First-principles data

| Crystal | Case | Functional | Remark | Specific resistance added to the clean boundary's [fΩ m²] | Specific resistance [fΩ m²] | Mean electron reflection probability [%] | Landauer conductance per area [×10¹⁵ S/m²] |
|---|---|---|---|---|---|---|---|
| B at the (11-22)[1-100] symmetric tilt grain boundary in hcp Ru | interstitial, 1.06 solute atoms per nm² | LAK + Landauer transport | the same calculation in r2SCAN missed its lab check on pure metals' clean boundaries; may not be converged | 0.001 | 0.394 | 39.9 | 1.012 |
| Cl at the Σ5 (310)[001] symmetric tilt grain boundary in bcc Mo | substituting for Mo, 3.19 solute atoms per nm² | r2SCAN + Landauer transport | this method missed its lab check on pure metals' clean boundaries; may not be converged | 0.226 | 0.894 | 52.3 | 0.5849 |
| F at the Σ11 (113)[1-10] symmetric tilt grain boundary in fcc Cu | taking the place of copper atoms, 1.18 solute atoms per square nanometre | r2SCAN + Landauer transport | this method missed its lab check on pure metals' clean boundaries; may not be converged | 0.105 | 0.170 | 16.2 | 0.9504 |